HSE06+D3 gives dimorphite (tetraarsenic trisulfide) ((001) plane strained biaxially by +1%) a d_max from S to its first coordination shell of 2.235 Å and a perpendicular strain ε⊥ along the (001) normal of -0.984 %. GGA-PBEsol gives ordered SnS₀.₂Se₀.₈ (C2/m, monoclinic) (at 3 GPa) a d_max from S to its first coordination shell of 2.855 Å and a ΔV/V0 of -4.674 %. r²SCAN predicts that SrSbS4 (P-1) (-1.5% biaxial strain in the (001) plane) has a d_max from S to its first coordination shell of 2.788 Å and a perpendicular strain ε⊥ along the (001) normal of 0.936 %. HSE predicts that Cd₄ZnS₄Se (P1, triclinic) (ε_[010] = -1.5%, uniaxial) has a d_max from S to its first coordination shell of 2.553 Å and a mean transverse normal strain of 0.508 %. r²SCAN+D3(BJ) predicts that Nb₂PtS₄Se₂ (C2/m, monoclinic) ((010) plane strained biaxially by +2.4%) has a d_max from S to its first coordination shell of 2.635 Å and a perpendicular strain ε⊥ along the (010) normal of -0.565 %. r²SCAN+D3(BJ) gives S (P-1) a d_max from S to its first coordination shell of 2.055 Å. HSE06+D3 gives C7H16F3NO3S (P-1) (at 0.5 GPa) a d_max from S to its first coordination shell of 1.439 Å and a ΔV/V0 of -4.454 %. r²SCAN predicts that alpha-silver antimony sulfide (C2/c, monoclinic) ((100) plane strained biaxially by -1.2%) has a d_max from S to its first coordination shell of 2.632 Å and a perpendicular strain ε⊥ along the (100) normal of 1.262 %. GGA-PBEsol predicts that BiTeS (C2/m, monoclinic) ((001) plane strained biaxially by +2%) has a d_max from S to its first coordination shell of 3.126 Å. r²SCAN predicts that Pb₄SSe₂Te (F222, orthorhombic) ((110) plane strained biaxially by -1.5%) has a d_max from S to its first coordination shell of 3.116 Å and a perpendicular strain ε⊥ along the (110) normal of 1.114 %. HSE06+D3 gives C₈H₉NOS (P-1, triclinic) (at 1.5 GPa) a d_max from S to its first coordination shell of 1.662 Å and a ΔV/V0 of -9.911 %. HSE06+D3 gives Al₂SeSCl₂ (Pm, monoclinic) (ε_[010] = -2.4%, uniaxial) a d_max from S to its first coordination shell of 2.302 Å and a mean transverse normal strain of 0.471 %.